DFT results

optB88-vdW//rev-vdW-DF2 gives OH on Mo(321) (supercell area of 1.11 nm²) (remark: at best metastable in rev-vdW-DF2) an integral formation energy per adsorbate at 16.2 nm⁻², H2O(g)/H2(g) references of -1.30 eV.
RPBE//rev-vdW-DF2 predicts that CH on Ru(10-11) (supercell area of 0.93 nm²) has an integral formation energy per adsorbate at 1.1 nm⁻², CH4(g)/H2(g) references of 0.40 eV, an integral formation energy per adsorbate at 4.3 nm⁻², CH4(g)/H2(g) references of 0.53 eV, an integral formation energy per adsorbate at 7.6 nm⁻², CH4(g)/H2(g) references of 0.76 eV, an integral formation energy per adsorbate at 9.7 nm⁻², CH4(g)/H2(g) references of 0.87 eV, an integral formation energy per adsorbate at 11.9 nm⁻², CH4(g)/H2(g) references of 1.02 eV and an integral formation energy per adsorbate at 15.1 nm⁻², CH4(g)/H2(g) references of 1.29 eV.
RPBE//rev-vdW-DF2 predicts that an adsorbed layer of oxygen atoms on the Si termination of C49-TiSi2(021) (lattice constants a < c < b) (supercell area of 1.36 nm²) (remark: not checked against measurements) has a mean formation energy per adsorbate at 0.7 per nm², against O2(g) of -3.24 eV, a mean formation energy per adsorbate at 2.2 per nm², against O2(g) of -3.29 eV and a mean formation energy per adsorbate at 3.7 per nm², against O2(g) of -3.29 eV.
RPBE//rev-vdW-DF2 gives an adlayer of CoCp on Si-terminated CoSi2(111) (supercell area of 1.49 nm²) (remark: not checked against measurements) a mean reaction energy per adsorbate for forming the adlayer from Co(s), CH4(g) and H2(g), at 4.7 nm⁻² of 7.20 eV.
rev-vdW-DF2 gives a layer of NH2 adsorbed on the molybdenum/silicon-terminated (110) face of tetragonal-phase MoSi2 (supercell area of 1.25 nm²) (remark: not checked against measurements; the surface itself rearranges; at best metastable in rev-vdW-DF2) an integral formation energy per adsorbate at 15.2 nm⁻², NH3(g)/H2(g) references of 0.06 eV.